Calculations on the splitting of surface-bound Ta(HBr)NBr2 into surface-bound TaNBr2 and HBr on the nitrogen-terminated (10-11) face of the epsilon phase of TaN with rev-vdW-DF2 (remark: this method missed its lab check; no saddle, as the path falls straight to the products; the top lies below the separated reactants or products) yield a barrier along the proposed path, relative to the adsorbed reactant of -0.03 eV. Calculations on the reaction SiCl2N(CH3)2* → N(CH3)2* + SiCl2* on Si-terminated hexagonal MoSi2(10-11) with r2SCAN+rVV10//rev-vdW-DF2 (remark: the same calculation in rev-vdW-DF2 missed its lab check; no saddle was found on the path) yield a barrier along the proposed path, relative to the adsorbed reactant of 0.53 eV. With rev-vdW-DF2, we obtain for the formation of Mo(HCl)NCl3* from Mo(NH)Cl4* on the Mo/N-terminated (001) surface of β-Mo2N (remark: this method missed its lab check; no saddle was found on the path; the top lies below the separated reactants or products) a barrier along the proposed path, relative to the adsorbed reactant of 1.26 eV. Calculations on the elementary step NbF3* + * → NbF2* + F* on NbSi2(10-12) with Si termination with RPBE//rev-vdW-DF2 (remark: the surface itself rearranges; no saddle, as the path falls straight to the products) yield a barrier along the proposed path, relative to the adsorbed reactant of 0.01 eV.